First-principles data

formula  case  functional  remark  result
Al-site-doped AlP (F-43m) with 3.8×10²⁰ Si atoms per cm³ (1.56% of that sublattice)  periodic array of neutral dopants, at the undoped r2SCAN lattice, no spin-orbit coupling  LAK on r2SCAN geometries  the same calculation in HSE06 missed its lab check  Fermi level relative to the valence band maximum 2.565 eV; optical effective mass of the conduction electrons 0.439 m_e; plasma energy E_p without background dielectric screening 1.09 eV
Mo-doped ZnO (P63mc, 1.39% of Zn sites substituted, 5.9×10²⁰ cm⁻³)  periodic array of neutral dopants, at the undoped r2SCAN lattice, site symmetry 3m, no spin-orbit coupling  TASK on r2SCAN geometries  the same calculation in HSE06 missed its lab check; the Fermi level is uncertain  Fermi level relative to the valence band maximum 3.143 eV; blue shift of the absorption edge 1.216 eV
B-site-doped BP (F-43m) with 6.7×10²⁰ Si atoms per cm³ (1.56% of that sublattice)  periodic array of neutral dopants, at the undoped r2SCAN lattice, no spin-orbit coupling  TASK on r2SCAN geometries  the same calculation in HSE06 missed its lab check  Fermi level relative to the valence band maximum 1.626 eV; optical effective mass of the conduction electrons 0.356 m_e; plasma energy E_p without background dielectric screening 1.61 eV
P42/mnm phase of SnO₂ in which phosphorus substitutes for 2.08% of the tin atoms (5.7×10²⁰ dopants per cm³)  periodic array of neutral dopants, at the undoped r2SCAN lattice, no spin-orbit coupling  LAK on r2SCAN geometries  the same calculation in HSE06 missed its lab check  Fermi level relative to the valence band maximum 2.874 eV; blue shift of the absorption edge 0.818 eV; optical effective mass of the conduction electrons 0.348 m_e; plasma energy E_p without background dielectric screening 1.51 eV